Calculations on a 2D sheet of ordered MoSe1.5Te0.5 with DFT (PBE) (remark: doubtful) yield a VBM depth below vacuum of 4.96 eV.

With DFT (PBEsol), we obtain for La2Al3Pb (Pmm2) a unit-cell parameter a of 4.347 Å, a unit cell dimension b of 4.517 Å, a lattice constant c of 7.847 Å, a ρ of 6.099 g/cm^3 and a nearest-neighbor distance averaged over all atoms of 2.819 Å.

With r²SCAN+D3(BJ), we obtain for Cd2SSe (P-4m2) a polycrystalline shear modulus in the Voigt-Reuss-Hill approximation of 15.61 GPa, an aggregate Young's modulus Y (VRH) of 43.03 GPa, a C11 of 86.15 GPa, a C12 of 38.05 GPa and a C13 of 53.28 GPa.

With revPBE, we obtain for a sheet of SnBiSbS4 (remark: doubtful) an EA of 5.06 eV.